1. K2ScRuO6 (Fm-3m): DFT-r2SCAN E$_{form}$ -1.97 eV atom⁻¹
2. Ru$_2$PdNiSiGe$_3$ (P1), P1 order with 50% unlike pairs: DFT-r2SCAN E$_{form}$ -0.35 eV atom⁻¹
3. V3Co2Pt (P4/mmm): rSCAN E$_{form}$ -0.21 eV atom⁻¹
4. GaBiS$_4$ (Cmmm): TPSS E$_{form}$ -0.01 eV atom⁻¹
5. Nb2VW3 (P4/mmm): RPA@r2SCAN E$_{form}$ -0.01 eV atom⁻¹
6. Sn$_4$Ge$_7$C$_5$ (Pm): DFT-r2SCAN E$_{form}$ 0.58 eV atom⁻¹
7. GeSn2 (P-3m1): PET-OMat-S (machine-learned potential) E$_{form}$ 0.06 eV atom⁻¹
8. ordered Au$_2$Cd$_{0.5}$Hg$_{0.5}$Br$_4$ (Amm2): DFT-PBEsol (remark: doubtful: it relaxed to a cell whose proportions differ from the given one's by over 8%) E$_{form}$ -0.32 eV atom⁻¹
9. CoZrNi2Si4 (Pmm2): PET-OMat-S (machine-learned potential) (remark: doubtful: it relaxed to a cell whose proportions differ from the given one's by over 8%) E$_{form}$ -0.43 eV atom⁻¹
10. MgHgPt$_3$Si (R3m): DFT (LDA) (remark: doubtful: it includes the strain energy of another functional's geometry) E$_{form}$ -0.65 eV atom⁻¹
11. Ir2GeB2 (I4/mmm): DFT-PBEsol E$_{form}$ -0.15 eV atom⁻¹
12. MnRh$_4$Au (P-1): DFT-r2SCAN E$_{form}$ -0.06 eV atom⁻¹
13. MgScTa (I4mm): DFT-HSE06 E$_{form}$ 0.09 eV atom⁻¹
14. HfV$_2$N (P4/nmm): DFT-PBEsol E$_{form}$ -0.95 eV atom⁻¹
15. RbNa2Au3BiAs (R3m): AM05 (remark: doubtful: it includes the strain energy of another functional's geometry) E$_{form}$ -0.33 eV atom⁻¹
16. TiMo$_2$Al$_2$ (P4/mbm): DFT-r2SCAN E$_{form}$ -0.28 eV atom⁻¹
17. RuZn$_2$Cu$_4$ (R3m): DFT-HSE06 (remark: doubtful: it includes the strain energy of another functional's geometry) E$_{form}$ 0.08 eV atom⁻¹
18. V$_4$WCr$_3$N$_4$ (Amm2): WC (remark: doubtful: it includes the strain energy of another functional's geometry) E$_{form}$ -0.96 eV atom⁻¹
19. In3Ga4P6As (Cm): DFT-PBEsol E$_{form}$ -0.29 eV atom⁻¹
20. PdCuBiSeS (Cmc2$_1$): DFT-PBEsol E$_{form}$ -0.29 eV atom⁻¹
21. Zr3ReAl3Si2 (P-62m): DFT-PBEsol E$_{form}$ -0.61 eV atom⁻¹
22. YbPd$_2$ (Fd-3m): DFT-PBEsol (remark: doubtful: two programs disagree under PBEsol) E$_{form}$ -0.71 eV atom⁻¹
23. BaBiS$_3$ (Pm-3m): MACE-MPA-0 (machine-learned potential) E$_{form}$ -0.82 eV atom⁻¹
24. ordered ZnSiAs$_{1.5}$P$_{0.5}$ (C2): N12 E$_{form}$ -0.20 eV atom⁻¹
25. Nb$_2$SC MAX phase: DFT-PBEsol E$_{form}$ -0.94 eV atom⁻¹
26. YSiNO$_2$ (Imma): TM (remark: doubtful: it includes the strain energy of another functional's geometry) E$_{form}$ -2.50 eV atom⁻¹
27. MoCo$_3$Si$_4$ (R3): MACE-MPA-0 (machine-learned potential) E$_{form}$ -0.48 eV atom⁻¹
28. TiSnS$_2$Se$_2$ (C2/m): rVV10 E$_{form}$ -0.76 eV atom⁻¹
29. Cu$_2$Au$_3$Sn (Cmmm): DFT-PBEsol E$_{form}$ -0.02 eV atom⁻¹
30. LiBiOSe (P4/nmm): DFT-HSE06 E$_{form}$ -1.10 eV atom⁻¹
31. RaSrCaFeO$_6$ (F-43m): DFT-HSE06 (remark: doubtful: it includes the strain energy of another functional's geometry) E$_{form}$ -1.99 eV atom⁻¹
32. Ga$_2$Al$_2$NAs$_3$ (P-4m2): DFT-HSE06 (remark: doubtful: it includes the strain energy of another functional's geometry) E$_{form}$ -0.36 eV atom⁻¹